Formula  Space group  System  Functional  Minimum B–B separation [Å]
Zr₁₀Mo₁₀B₂C₁₃  P-1, no. 2  pair in the close arrangement  r²SCAN  3.097
Sn₂Ge₂BSi₇  P1, no. 1  mid pair  r²SCAN  3.558
Ag2BC11F10  Cm  far pair  r2SCAN+D3(BJ)  4.511